Simulation summary

β-Si3N4, Pd_Si, charge -3, spin 1/2, about C1 symmetry, nucleus: Pd with 4 N at 2.01 to 2.26 Å and 1 Si at 2.41 Å, part of the defect and with the most spin / HSE06 (remark: transition-metal guests' couplings missed their lab check; the orbital term is left out, and may be large) / principal ¹⁰⁵Pd hyperfine coupling smallest in magnitude: -29.9 MHz / middle principal ¹⁰⁵Pd hyperfine interaction constant by absolute value: 39.5 MHz / ¹⁰⁵Pd principal hyperfine coupling of largest magnitude: -81.7 MHz / core-polarization contribution to the ¹⁰⁵Pd Fermi-contact hyperfine term: 18.8 MHz